Simulation summary

DFT (r2SCAN) predicts that Sr4HfZrTi2O12 (Pmm2) (remark: doubtful: the cell and its end members may not have kept one structure) has a ΔH_mix relative to Sr2HfTiO6 (Amm2) and Sr2ZrTiO6 (Amm2) of 0.068 meV/atom.
DFT-PBEsol gives Mg2SnSiN4 (Pc) an electron band mass of 0.27 m0.